DFT results

We ran r2SCAN on the (11-23) face of Fe2Mn3 (space group #166) and found that its surface energy σ is 1.82 J/m^2.